Calculations on monoclinic Ca2ScBiO6 (010) [P21/c] (5.8 Å thin film) with DFT (PBEsol) yield an E_surf of 1.2 J m⁻². Calculations on a neutral Ge-on-Zr antisite (4-fold site) in Zr3GeO8 [I-42m] (24-atom cell) with HSE06 hybrid DFT yield a calculated largest gap near EF of 5.556 eV and a calculated gap between the highest occupied and lowest unoccupied levels of 5.556 eV. Calculations on CsTiTeSe [Cc] with PBE0 yield a calculated bandgap energy of 2.6 eV. With r2SCAN meta-GGA, we obtain for a neutral Cu monovacancy in tetragonal Hf2AgCu [P4mm] (32-atom cell, chemical potentials of the pure elements) a defect formation enthalpy ΔHf of 1.1 eV.